Simulation summary

## SrGeO3 (P212121)
r2SCAN shifted to the HSE06 gap results
photon energy hν at the 1 per micron onset of direct absorption: 5.47 eV
calculated absorption onset relative to the band gap: 0.05 eV
photon energy hν at the 10 per micron onset of direct absorption: 6.25 eV
α_dir(589 nm): 0.00 per μm
limiting efficiency of a 0.5-micrometre-thick solar cell based on the direct absorption spectrum: 0.0 %